Simulation summary

G0W0@ωB97X-D3(BJ)//ωB97X-D3(BJ) run on gaseous SiHFClBr, name: bromochlorofluorosilane finished: negative of the energy of occupied level 1 relative to vacuum, counted from the highest, degenerate levels grouped = 11.6 eV, negative of the energy of occupied level 2 relative to vacuum, counted from the highest, degenerate levels grouped = 12.5 eV, negative of the energy of occupied level 3 relative to vacuum, counted from the highest, degenerate levels grouped = 13.0 eV, negative of the energy of occupied level 4 relative to vacuum, counted from the highest, degenerate levels grouped = 13.9 eV, negative of the energy of occupied level 5 relative to vacuum, counted from the highest, degenerate levels grouped = 14.3 eV, negative of the energy of occupied level 6 relative to vacuum, counted from the highest, degenerate levels grouped = 16.7 eV
G0W0@ωB97X-D3(BJ)//ωB97X-D3(BJ) run on gaseous NiF(dmap), name: (1-dimethylamino-2-propoxo)fluoronickel (remark: not checked against measurements) finished: negative of the energy of occupied level 1 relative to vacuum, counted from the highest, degenerate levels grouped = 9.1 eV, negative of the energy of occupied level 2 relative to vacuum, counted from the highest, degenerate levels grouped = 9.6 eV, negative of the energy of occupied level 3 relative to vacuum, counted from the highest, degenerate levels grouped = 9.7 eV, negative of the energy of occupied level 4 relative to vacuum, counted from the highest, degenerate levels grouped = 9.7 eV, negative of the energy of occupied level 5 relative to vacuum, counted from the highest, degenerate levels grouped = 10.4 eV, negative of the energy of occupied level 6 relative to vacuum, counted from the highest, degenerate levels grouped = 10.4 eV
G0W0@ωB97X-D3(BJ)//ωB97X-D3(BJ) run on gaseous TiCl4(OH2), name: aquatetrachlorotitanium (remark: not checked against measurements) finished: negative of the energy of occupied level 1 relative to vacuum, counted from the highest, degenerate levels grouped = 11.3 eV, negative of the energy of occupied level 2 relative to vacuum, counted from the highest, degenerate levels grouped = 11.7 eV, negative of the energy of occupied level 3 relative to vacuum, counted from the highest, degenerate levels grouped = 11.9 eV, negative of the energy of occupied level 4 relative to vacuum, counted from the highest, degenerate levels grouped = 12.4 eV, negative of the energy of occupied level 5 relative to vacuum, counted from the highest, degenerate levels grouped = 12.5 eV, negative of the energy of occupied level 6 relative to vacuum, counted from the highest, degenerate levels grouped = 12.8 eV
G0W0@ωB97X-D3(BJ)//ωB97X-D3(BJ) run on gaseous Ir(CO)3(NO), name: tricarbonyl(nitrosyl)iridium (remark: not checked against measurements) finished: negative of the energy of occupied level 1 relative to vacuum, counted from the highest, degenerate levels grouped = 8.8 eV, negative of the energy of occupied level 2 relative to vacuum, counted from the highest, degenerate levels grouped = 9.6 eV, negative of the energy of occupied level 3 relative to vacuum, counted from the highest, degenerate levels grouped = 11.0 eV, negative of the energy of occupied level 4 relative to vacuum, counted from the highest, degenerate levels grouped = 16.3 eV, negative of the energy of occupied level 5 relative to vacuum, counted from the highest, degenerate levels grouped = 16.8 eV, negative of the energy of occupied level 6 relative to vacuum, counted from the highest, degenerate levels grouped = 17.9 eV